Simulation summary

Calculations on a substitutional lead impurity at the aluminum site (site 2 of 3) in Al3GaO6 [R3, rhombohedral] (sublattice concentration 1/12) with GGA-PBEsol yield a net spin magnetisation per cell of 0.964 Bohr magnetons and a largest atomic spin magnetic moment of 0.257 Bohr magnetons.
Calculations on a neutral cadmium vacancy (next to 3 Se and 1 Te) in Cd3SeTe2 [P3m1, trigonal] (24 atoms/cell) with GGA-PBE (remark: doubtful: the moment doesn't fit the electron count, so bands are partly filled on this k-mesh) yield a net spin magnetisation per cell of 0.831 Bohr magnetons and a largest atomic spin magnetic moment of 0.079 Bohr magnetons.
Calculations on TiZrSi2 [Pmc21, orthorhombic] with r²SCAN yield an average DOS within approximately ±0.4 eV of the Fermi level of 0.346 states/eV per atom.
Calculations on Ga3AlMgCdO8 [R3m, rhombohedral] with DFT-LDA yield a calculated band gap of 2.72 eV.
With GGA-PBEsol, we obtain for a neutral C vacancy in Nb2C [Pnma] (24-atom cell, C-rich) a ΔEf of 3.04 eV.
Measurements on Pd (fcc, Fm-3m) find a mean surface energy of 2.1 J/m². With PET-MAD-S 1.6 (machine-learned potential), we obtain for the (110) surface of Pd [Fm-3m] (5.6 Å film) a surface energy γ of 1.90 J/m^2.
Calculations on a substitutional silver impurity at the palladium site in kotulskite (palladium monotelluride) [P63/mmc, hexagonal] (sublattice concentration 1/16) with r²SCAN yield a unit-cell edge length a of 4.199 Å, a length of lattice vector c of 5.753 Å, a mean dopant-site bond length (CN = 8) of 2.897 Å and a volume change per atom of 1.005 %.
In experiments on bulk InSe (rhombohedral, R3m), the smallest direct gap is 1.35 eV. Calculations on a nanosheet of 3R-indium monoselenide (thickness of 3 layers) with DFT-LDA yield a calculated smallest direct gap of 0.664 eV.
Calculations on Zn3AgTiP4 [P-43m, cubic] with r²SCAN (remark: doubtful) yield an average DOS within approximately ±0.4 eV of the Fermi level of 0.376 states/eV per atom.
With DFT-LDA, we obtain for the (10-10) facet of Al2Ti4CN [P-3m1, trigonal] (13.0-Å-thick slab) a work function φ of 3.69 eV.
With GGA-PBEsol, we obtain for CdMgSTe [R3m, rhombohedral] a formation energy of -0.73 eV per atom.
With HSE06@PBE, we obtain for the (010) surface of TaNbO5 [Cm] (9.6 Å film) a calculated band gap of 4.08 eV.
With r²SCAN, we obtain for a neutral C vacancy (site 1 of 2) in Si5C2Ge3 [Cm] (30-atom cell) a mean radial displacement of the defect's first coordination shell (positive outward) of -0.060 Å and a maximum atomic displacement in the host lattice of 0.844 Å.
Calculations on ScKRb2H6 [Fm-3m, cubic] with GGA-PBE yield a static dielectric constant κ of 15.5.
Calculations on a neutral native scandium interstitial in ScYLa2O6 [Amm2, orthorhombic] (30 atoms/cell) with GGA-PBE (remark: doubtful) yield a net spin magnetisation per cell of 1 Bohr magnetons.
Calculations on a (10-10)-cut slab of ZrGe (zirconium monogermanide) (approximately 10 Å thick, with Al on the outermost Ge sites) with rev-vdW-DF2 yield a work function φ of 4.27 eV.
Calculations on the (010) facet of GeSiC [Imm2, orthorhombic] (3.4-Å-thick slab) with GGA-PBEsol (remark: doubtful: the gap is so narrow that the bands may be crossed or inverted) yield a calculated smallest direct gap of 0.169 eV.
Experiment gives MgSnO3 (phase not stated) an optical gap of 3.38 eV (film, direct allowed, spray-deposited from 1:1 Mg:Sn solution, annealed at 500 C, Tauc plot). With DFT-LDA, we obtain for the (0001) facet of ilmenite magnesium metastannate (18.8-Å-thick slab) a calculated band gap of 2.98 eV.
Experimentally, FePd3 (Pm-3m) has an ordered moment of 3 μB (for Fe, atomically ordered, neutron diffraction). Calculations on L12 FePd3 with GGA-PBE yield an average DOS within approximately ±0.2 eV of the Fermi level of 0.851 states/eV per atom, an average electron speed at the Fermi level of 3.099 10⁵ m/s, a spin polarisation near the Fermi level of -46.78 % and a largest atomic spin magnetic moment of 3.292 Bohr magnetons.
Calculations on W2S3Se [Cm, monoclinic] with PBE+D3(BJ) (remark: doubtful) yield an electron effective mass m* of 0.52 m_e.
Calculations on the (100) facet of TiHfN [Pmn21, orthorhombic] (4.7-Å-thick slab) with PBE+rVV10L (remark: doubtful: it includes the strain energy of another functional's geometry) yield a surface energy γ of 2.61 J/m^2.
Calculations on Sn2SeTe [C2/m, monoclinic] with PET-OMat-S (machine-learned potential) yield a formation energy of -0.36 eV per atom.
With GGA-PBEsol, we obtain for Al2Ga2In3As7 [R3m, rhombohedral] a calculated HOMO-LUMO gap of 0.022 eV.
With r²SCAN, we obtain for the (11-20) facet of MoVN2 [P-6m2, hexagonal] (5.6-Å-thick slab) an average DOS within approximately ±0.2 eV of the Fermi level of 0.609 states/eV per atom.
Calculations on Bi substituting for Se in TaSeTe [R3m] (25% Bi) with rev-vdW-DF2 yield an average DOS within approximately ±0.4 eV of the Fermi level of 0.746 states/eV per atom.
Calculations on the (11-20) facet of C2Si [P3m1, trigonal] (5.9-Å-thick slab) with HSE03 yield an ionisation energy of 5.36 eV.
With PBE+D3(BJ), we obtain for a substitutional sulfur impurity at the phosphorus site (site 3 of 6) in AlIn5P6 [Pm, monoclinic] (sublattice concentration 1/12) (remark: doubtful: it includes the strain energy of another functional's geometry) an energy of substitution of -0.01 eV.
With SevenNet-l3i5 (machine-learned potential), we obtain for GaIn2AlSc2N6 [C2, monoclinic] a formation energy of -0.71 eV per atom.
With SevenNet-0 (machine-learned potential), we obtain for Pb2CdRh2Ge [Fmm2, orthorhombic] a formation energy of -0.15 eV per atom.
Calculations on the (11-20) facet of hexagonal indium nitride (9.0-Å-thick slab) with r²SCAN yield an ionisation energy of 5.52 eV.
Calculations on the (001) facet of FeSi-type manganese monosilicide (6.8-Å-thick slab) with GGA-PBE yield a work function φ of 4.27 eV.
Calculations on the (100) facet of NbTaP2 [Imm2, orthorhombic] (8.3-Å-thick slab) with GGA-PBE yield a work function φ of 4.63 eV.